Simulation summary

tetragonal Cd2SnSiAs4 (space group I-4) was studied in r2SCAN+rVV10, where its vibrational free energy (50 K) equals 30 meV/atom, its vibrational free energy (100 K) equals 25 meV/atom, its vibrational free energy (200 K) equals 3 meV/atom, its vibrational free energy (298 K) equals -29 meV/atom, its vibrational free energy (600 K) equals -172 meV/atom and its vibrational free energy (1000 K) equals -420 meV/atom.
Within r2SCAN+rVV10, monoclinic Zn(H2PO4)2·2H2O (space group P21/c) is found to have a vibrational free energy (50 K) of 172 meV/atom, a vibrational free energy (100 K) of 171 meV/atom, a vibrational free energy (200 K) of 165 meV/atom, a vibrational free energy (298 K) of 154 meV/atom, a vibrational free energy (600 K) of 98 meV/atom and a vibrational free energy (1000 K) of -19 meV/atom.
Bi2MnTiO6 (space group R3) was studied in r2SCAN+U, where its vibrational free energy (50 K) equals 54 meV/atom, its vibrational free energy (100 K) equals 52 meV/atom, its vibrational free energy (200 K) equals 39 meV/atom, its vibrational free energy (298 K) equals 18 meV/atom, its vibrational free energy (600 K) equals -85 meV/atom and its vibrational free energy (1000 K) equals -278 meV/atom.
Within DFT-r2SCAN, Zr4Fe4Si7 (space group I4/mmm) is found to have a vibrational free energy (50 K) of 47 meV/atom, a vibrational free energy (100 K) of 46 meV/atom, a vibrational free energy (200 K) of 35 meV/atom, a vibrational free energy (298 K) of 15 meV/atom, a vibrational free energy (600 K) of -85 meV/atom and a vibrational free energy (1000 K) of -277 meV/atom.
fischesserite Ag3AuSe2 was studied in DFT-r2SCAN, where its vibrational free energy (50 K) equals 15 meV/atom, its vibrational free energy (100 K) equals 5 meV/atom, its vibrational free energy (200 K) equals -29 meV/atom, its vibrational free energy (298 K) equals -76 meV/atom, its vibrational free energy (600 K) equals -262 meV/atom and its vibrational free energy (1000 K) equals -569 meV/atom.
orthorhombic VB4O7 (space group Cmcm) was studied in r2SCAN+U, where its vibrational free energy (50 K) equals 122 meV/atom, its vibrational free energy (100 K) equals 122 meV/atom, its vibrational free energy (200 K) equals 119 meV/atom, its vibrational free energy (298 K) equals 112 meV/atom, its vibrational free energy (600 K) equals 67 meV/atom and its vibrational free energy (1000 K) equals -40 meV/atom.
Within DFT-r2SCAN, Ca3In2P4 (space group Pnnm) is found to have a vibrational free energy (50 K) of 35 meV/atom, a vibrational free energy (100 K) of 31 meV/atom, a vibrational free energy (200 K) of 14 meV/atom, a vibrational free energy (298 K) of -13 meV/atom, a vibrational free energy (600 K) of -140 meV/atom and a vibrational free energy (1000 K) of -367 meV/atom.
Within r2SCAN+rVV10, yellow-phase CsSnI3 (space group Pnma) is found to have a vibrational free energy (50 K) of 9 meV/atom, a vibrational free energy (100 K) of -4 meV/atom, a vibrational free energy (200 K) of -45 meV/atom, a vibrational free energy (298 K) of -99 meV/atom, a vibrational free energy (600 K) of -308 meV/atom and a vibrational free energy (1000 K) of -645 meV/atom.